Formula & Symmetry & Functional & Result \\
\hline
HfTi5Ru4 & P4/mmm & DFT-r2SCAN & ε1 at 633 nm 16; imaginary part of the relative permittivity at 633 nm 33 \\
NaCa₂NpO₆ & R3 & r²SCAN shifted to the HSE06 gap+SOC & long-wavelength refractive index 1.94; high-frequency dielectric constant 3.77; refractive index n (λ = 589 nm) 2.00; optical birefringence (λ → ∞) 0.029; birefringence Δn at 589 nm 0.034; Abbe number 18 \\
Rh3PtZn4 & P4/mmm & DFT-r2SCAN & lightness in the CIE L*a*b* color space 78; color coordinate a* -1; b* coordinate in CIELAB colour space 1; chroma in the CIE L*a*b* colour space 2 \\
TiVRu₂ & Fm3̄m & DFT-r2SCAN & elastic tensor component C11 401 GPa; elastic tensor component C12 159 GPa; elastic tensor component C44 96.7 GPa \\
Ba4Sr2Y3Sb3O18 & P1 & DFT-r2SCAN & effective mass of electrons at an angle of 30° to [11̄0] 0.44 mₑ; conduction-band effective mass normal to that direction 0.47 mₑ \\
MgZr₂Cu₂ & P4/mbm & DFT-r2SCAN & interband ε2 at 3 eV 11; interband ε2 at 5 eV 6.3 \\
BaYAuTe₃ & Cmcm & r²SCAN+rVV10 & density of states effective mass for electrons 1.0 mₑ; Nc at 300 K 2.6e+19 cm⁻³; energy of the next conduction band above the lowest one 0.09 eV; effective mass (holes) 0.37 mₑ; hole density-of-states effective mass 0.45 mₑ; valence band effective density of states Nv at 300 K 7.5e+18 cm⁻³ \\
Y₂Zn₁₅Ga₂ & R3̄m & DFT-r2SCAN & Y 4d partial density of states at the Fermi level per eV per Y atom 0.56; Zn 3d partial density of states at the Fermi level per eV per Zn atom 0.006; Ga 4s partial density of states at the Fermi level per eV per Ga atom 0.041; Ga 4p partial density of states at the Fermi level per eV per Ga atom 0.19 \\
Sr₃LaMn₂Ti₂O₁₂ & R3̄m & r²SCAN+U & magnitude of the Mn quadrupole coupling constant 24.6 MHz; frequency of the uppermost Mn NQR line 7.33 MHz; titanium electric field gradient (Vzz) -1.67 ×10²¹ V/m²; ηQ(Ti) 0.31; magnitude of the Ti quadrupole coupling constant 9.95 MHz; frequency of the uppermost Ti NQR line 2.11 MHz \\
OsBrCl4 & P-1 & r²SCAN+rVV10 & effective mass of electrons at an angle of 16° to [101̄] 11 mₑ; electron effective mass at 18° from the normal to the ac plane 25 mₑ; effective mass of electrons at an angle of 22° to [11̄0] 32 mₑ \\
Au₃NbTe₄ & P4̄3m & DFT-HSE06 & calculated smallest valence-to-conduction band separation at the same k-point 1.77 eV; calculated band gap with SOC 1.46 eV; calculated minimum direct band gap with spin-orbit coupling 1.75 eV \\
Tl2CoF6 & C2/m & r²SCAN+U & mean atoms-in-molecules (AIM) basin volume for Tl 21.4 Å^3; mean atoms-in-molecules (AIM) basin volume for Co 7.2 Å^3; mean atoms-in-molecules (AIM) basin volume for F 12.6 Å^3 \\